Compound	Symmetry	experiment	Theory	Result
tetragonal Co2Cu2Al	No. 139	-	EAM (force field)	modulus of rigidity (Hill average) 30.14 GPa; VRH Young's modulus 81.71 GPa; second-order elastic constant C11 111.4 GPa; second-order elastic constant C12 97.34 GPa; second-order elastic constant C13 94.80 GPa; second-order elastic constant C33 91.58 GPa
alpha-MnS	Fm-3m	C11 143 GPa (NaCl structure), C12 74 GPa (NaCl structure), C44 52 GPa (NaCl structure)	PET-OMat-S (machine-learned potential)	modulus of rigidity (Hill average) 51.71 GPa; VRH Young's modulus 121.3 GPa; second-order elastic constant C11 148.1 GPa; second-order elastic constant C12 18.53 GPa; second-order elastic constant C44 44.45 GPa; Poisson's ratio ν_H in the Hill approximation 0.173
LaAgF4	P4/mmm	-	PET-MAD-S 1.6 (machine-learned potential)	modulus of rigidity (Hill average) 24.15 GPa; VRH Young's modulus 65.15 GPa; second-order elastic constant C11 137.3 GPa; second-order elastic constant C12 57.38 GPa; second-order elastic constant C13 45.71 GPa; second-order elastic constant C33 90.92 GPa
monoclinic V2MnSn2Si4	No. 5	-	PET-OMat-S (machine-learned potential)	modulus of rigidity (Hill average) 64.09 GPa; VRH Young's modulus 163.8 GPa; highest Γ-point phonon frequency of the simulation cell 423.5 cm-1; Poisson's ratio ν_H in the Hill approximation 0.278; longitudinal wave velocity of the polycrystalline aggregate 5.759 km/s; S-wave velocity of the polycrystalline material 3.193 km/s
tetragonal Ti3InAl2	No. 123	-	PET-MAD-S 1.6 (machine-learned potential)	modulus of rigidity (Hill average) 63.42 GPa; VRH Young's modulus 158.6 GPa; second-order elastic constant C11 200.7 GPa; second-order elastic constant C12 40.02 GPa; second-order elastic constant C13 80.32 GPa; second-order elastic constant C33 151.9 GPa
orthorhombic Pd6Au3In2Sb	No. 71	-	PET-MAD-S 1.6 (machine-learned potential)	modulus of rigidity (Hill average) 32.05 GPa; VRH Young's modulus 88.69 GPa; Poisson's ratio ν_H in the Hill approximation 0.384; longitudinal wave velocity of the polycrystalline aggregate 3.625 km/s; S-wave velocity of the polycrystalline material 1.574 km/s; Θ_D (elastic) 206.2 K
orthorhombic ordered Mg0.5Hg0.5S	No. 31	-	PBEsol	modulus of rigidity (Hill average) 16.81 GPa; VRH Young's modulus 45.99 GPa; highest Γ-point phonon frequency of the simulation cell 347.6 cm-1; Poisson's ratio ν_H in the Hill approximation 0.368; longitudinal wave velocity of the polycrystalline aggregate 4.004 km/s; S-wave velocity of the polycrystalline material 1.830 km/s
monoclinic ordered HfPtS1.5Se2.5	No. 8	-	PET-OMat-S+D3(BJ) (machine-learned potential)	modulus of rigidity (Hill average) 21.60 GPa; VRH Young's modulus 55.15 GPa; Poisson's ratio ν_H in the Hill approximation 0.276
trigonal Zn6TeS5	No. 157	-	PET-OMAD-S (machine-learned potential)	modulus of rigidity (Hill average) 31.22 GPa; VRH Young's modulus 81.52 GPa; highest Γ-point phonon frequency of the simulation cell 331.8 cm-1; mixing energy relative to ZnTe and ZnS in the P63mc structure 25.48 meV/atom; Poisson's ratio ν_H in the Hill approximation 0.305; longitudinal wave velocity of the polycrystalline aggregate 4.928 km/s
orthorhombic ordered Ta0.5Nb0.5Au	No. 35	-	PET-OMat-S (machine-learned potential)	modulus of rigidity (Hill average) 28.32 GPa; VRH Young's modulus 80.16 GPa; Poisson's ratio ν_H in the Hill approximation 0.415; longitudinal wave velocity of the polycrystalline aggregate 3.558 km/s; S-wave velocity of the polycrystalline material 1.355 km/s; Θ_D (elastic) 174.7 K
SbAt3	R-3	-	PET-MAD-S 1.6+D3(BJ) (machine-learned potential)	modulus of rigidity (Hill average) 9.82 GPa; VRH Young's modulus 23.72 GPa; second-order elastic constant C11 23.16 GPa; second-order elastic constant C12 6.71 GPa; second-order elastic constant C13 6.73 GPa; second-order elastic constant C33 37.64 GPa
ScGaAl8N10	Cm	-	PET-MAD-S 1.6 (machine-learned potential)	modulus of rigidity (Hill average) 114.0 GPa; VRH Young's modulus 284.8 GPa; highest Γ-point phonon frequency of the simulation cell 801.4 cm-1; mixing energy relative to GaAl4N5 and ScAl4N5 in the Imm2 structure 5.209 meV/atom; Poisson's ratio ν_H in the Hill approximation 0.249; longitudinal wave velocity of the polycrystalline aggregate 9.756 km/s
tetragonal Zn2SnS4	No. 111	-	PET-MAD-S 1.6 (machine-learned potential)	modulus of rigidity (Hill average) 27.14 GPa; VRH Young's modulus 68.82 GPa; second-order elastic constant C11 69.75 GPa; second-order elastic constant C12 33.52 GPa; second-order elastic constant C13 41.86 GPa; second-order elastic constant C33 72.42 GPa
triclinic Ta10IrPd	No. 2	-	SevenNet-0 (machine-learned potential)	modulus of rigidity (Hill average) 24.69 GPa; VRH Young's modulus 71.21 GPa; highest Γ-point phonon frequency of the simulation cell 144.0 cm-1; mixing energy relative to Ta5Pd and Ta5Ir in the C2/m structure -0.381 meV/atom; Poisson's ratio ν_H in the Hill approximation 0.442; longitudinal wave velocity of the polycrystalline aggregate 3.806 km/s
monoclinic Ca2ZnNAs	No. 11	-	PET-MAD-S 1.6 (machine-learned potential)	modulus of rigidity (Hill average) 41.47 GPa; VRH Young's modulus 102.1 GPa; Poisson's ratio ν_H in the Hill approximation 0.231; longitudinal wave velocity of the polycrystalline aggregate 5.451 km/s; S-wave velocity of the polycrystalline material 3.222 km/s; Θ_D (elastic) 394.9 K
trigonal ScIn2Ga3N6	No. 156	-	MACE-MPA-0 (machine-learned potential)	modulus of rigidity (Hill average) 52.97 GPa; VRH Young's modulus 138.0 GPa; second-order elastic constant C11 194.2 GPa; second-order elastic constant C12 75.04 GPa; second-order elastic constant C13 71.01 GPa; second-order elastic constant C33 229.4 GPa